CaMgGa2 (Fm-3m), (110) surface, 9.8 Å film by DFT-HSE06 → calculated band gap 0.00 eV